Computed values

crystal	symmetry	functional	result
monoclinic Pd₅P₂	C2/c, monoclinic	r2SCAN	D_calc 9.46 g/cm³; energy relative to competing phases 16 meV/atom; crystal binding energy relative to isolated atoms 4.39 eV atom⁻¹; electronic density of states at the Fermi level N(E_F) 0.28 per eV per atom
monoclinic Cu₂MgSiTeS₃	Cm, monoclinic	r2SCAN	D_calc 4.07 g/cm³; energy relative to competing phases 71 meV/atom; crystal binding energy relative to isolated atoms 3.84 eV atom⁻¹